Computed values

1. homoepitaxial Ru adatom on Ru(0001) under 1.5% biaxial tensile strain: transition-state theory on RPBE with r2SCAN+rVV10's prefactor (remark: not checked against measurements) hop frequency per pathway in the easiest direction at 25 °C 670 s⁻¹, hop frequency per pathway in the easiest direction at 100 °C 62000 s⁻¹, hop frequency per pathway in the easiest direction at 250 °C 1.1e+07 s⁻¹, hop frequency per pathway in the easiest direction at 400 °C 1.8e+08 s⁻¹